Mg<sub>Hf</sub>-Y<sub>Hf</sub> in ferroelectric orthorhombic HfO<sub>2</sub> was studied in PBE0 (remark: the host may rearrange around Mg_Hf(0)), where its binding energy (positive if they attract) (Mg_Hf(0) + Y_Hf(-1) → Mg_Hf–Y_Hf(-1)) equals 0.74 eV.
Within PBE0, Sr<sub>Zr</sub>-F<sub>i</sub> in monoclinic ZrO<sub>2</sub> (P2<sub>1</sub>/c) (remark: Sr_Zr–F_i can rearrange into a lower defect; F_i can rearrange into a lower defect) is found to have a binding energy (positive if they attract) (Sr_Zr(-2) + F_i(-1) → Sr_Zr–F_i(-3)) of 0.35 eV.
Zn on Ga's site next to Zn on Ga's site in zinc-blende GaSb (F-43m) was studied in DFT-r2SCAN, where its binding energy (positive if they attract) (Zn_Ga(-1) + Zn_Ga(-1) → Zn_Ga–Zn_Ga(-2)) equals -0.22 eV.
Al on Y's site next to Zr on Y's site in cubic Y2O3 (Ia-3) was studied in DFT-HSE06, where its binding energy (positive if they attract) (Al_Y(+1) + Zr_Y(+1) → Al_Y–Zr_Y(+2)) equals -0.02 eV, its binding energy (positive if they attract) (Al_Y(0) + Zr_Y(+1) → Al_Y–Zr_Y(+1)) equals 0.19 eV, its binding energy (positive if they attract) (Al_Y(0) + Zr_Y(0) → Al_Y–Zr_Y(0)) equals 0.28 eV and its binding energy (positive if they attract) (Al_Y(-1) + Zr_Y(0) → Al_Y–Zr_Y(-1)) equals 0.27 eV.
Li<sub>Zn</sub>-V<sub>Zn</sub> in InGaZnO<sub>4</sub> (P2/m) (ordered mixed crystal) was studied in DFT-r2SCAN (remark: the host may rearrange around Li_Zn–v_Zn(0); the host may rearrange around v_Zn(+1); a lower state of v_Zn(+1) may be missing), where its binding energy (positive if they attract) (Li_Zn(-1) + v_Zn(+1) → Li_Zn–v_Zn(0)) equals 0.65 eV.
Within DFT-r2SCAN, N on O's site next to Na on Cu's site in Cu2O (Pn-3m) is found to have a binding energy (positive if they attract) (N_O(0) + Na_Cu(0) → N_O–Na_Cu(0)) of -0.53 eV and a binding energy (positive if they attract) (N_O(-1) + Na_Cu(0) → N_O–Na_Cu(-1)) of -0.86 eV.
Al<sub>Ti</sub>-F<sub>O</sub> in anatase TiO<sub>2</sub> was studied in DFT-HSE06, where its binding energy (positive if they attract) (Fermi level at mid-gap) equals 0.24 eV, its binding energy (positive if they attract) (Fermi level at the conduction band's bottom) equals 0.24 eV and its binding energy (positive if they attract) (between neutral defects) equals 3.14 eV.
Within DFT-HSE06, B on Si's site next to P on C's site in 4H-SiC (P63mc) (remark: B_Si–P_C(0) can rearrange into a lower defect) is found to have a binding energy (positive if they attract) (B_Si(-1) + P_C(+1) → B_Si–P_C(0)) of 1.65 eV.
Within PBE0, Mg<sub>Al</sub>-Mg<sub>Al</sub> in rhombohedral perovskite LaAlO<sub>3</sub> is found to have a binding energy (positive if they attract) (Mg_Al(-1) + Mg_Al(-1) → Mg_Al–Mg_Al(-2)) of -0.27 eV.
Within DFT-HSE06, Ge<sub>Si</sub>-O<sub>i</sub> in alpha-quartz SiO<sub>2</sub> is found to have a binding energy (positive if they attract) (between neutral defects) of 0.06 eV.
O<sub>P</sub>-V<sub>P</sub> in InP was studied in DFT-r2SCAN (remark: the host may rearrange around O_P–v_P(0)), where its binding energy (positive if they attract) (O_P(+1) + v_P(-1) → O_P–v_P(0)) equals 0.73 eV.
Cl on Te's site next to Cl on Te's site in zinc-blende CdTe (F-43m) was studied in DFT-r2SCAN, where its binding energy (positive if they attract) (Cl_Te(+1) + Cl_Te(+1) → Cl_Te–Cl_Te(+2)) equals -0.24 eV.